Computed values

Compound, Space group, Case, Theory, Remark, Result
gas-phase abstraction Cu(hfac)(vtms) + H → Cu(Si(CH2)(CH3)2(CHCH2))(hfac) + H2, -, "hfac: hexafluoroacetylacetonate, vtms: vinyltrimethylsilane, SiC5H12", r2SCAN-D4//ωB97X-D3(BJ), the same calculation in ωB97M-V missed its lab check on transition metals' reaction enthalpies, enthalpy change of the reaction at 298 K -16.1 kJ mol⁻¹
Si, Fd-3m, "substitutional Ru on the Si site at the 90° Shockley partial dislocation, Burgers vector 1/6⟨112⟩, line along ⟨110⟩, glide plane (111), core structure: glide set, with the double-period reconstruction, one defect per 15.4 Å of line", HSE06 on r2SCAN geometries, not checked against measurements, "ground-state charge of the core-segregated defect with E_F at the middle of the band gap -1 e; lowest-formation-energy charge state in the bulk crystal, E_F at midgap 0.00 e; (0/-1) transition level above the bulk valence band maximum for the defect at the dislocation core 0.53 eV"